ScAlN2 (P3m1) / PBEsol0 / computed maximum bandgap in the neighbourhood of the Fermi energy 5.348 eV / computed HOMO-LUMO gap 5.348 eV
ordered Zr0.5Ti0.5Ge(11-20) (R-3m, no. 166), 5.7 Å slab / revPBE (remark: doubtful: it includes the strain energy of another functional's geometry) / surface energy γ 1.64 J m⁻²
chalcopyrite AgInSe2 (I-42d), Cd substituting for In, 1 in 8 / PET-OMat-S+D3(BJ) (machine-learned potential) / substitutional energy 0.56 eV
Fe2LaSi2(100) (I4/mmm, no. 139), 4.1 Å slab / DFT (PBE) (remark: doubtful) / ⟨dNN⟩ 2.382 Å / extent of the slab's atomic coordinates along the surface normal 2.456 Å / min. internuclear distance 2.301 Å
ZnCoRuGe(110) (F-43m, no. 216), 8.2 Å slab / DFT (PBE) / E_vac − EF 4.45 eV
Fe3Ge (Pm-3m), (111) surface, 8.3 Å film / DFT-LDA / computed energy band gap 0.00 eV
anticotunnite cesium selenide, H_i[0] defect, 24 atoms/cell / rSCAN / computed maximum bandgap in the neighbourhood of the Fermi energy 1.145 eV / computed HOMO-LUMO gap 1.025 eV
ordered W0.25Mo0.75Te2 (Imm2, no. 44) / HSE06@PBE / computed maximum bandgap in the neighbourhood of the Fermi energy 1.138 eV / computed HOMO-LUMO gap 1.138 eV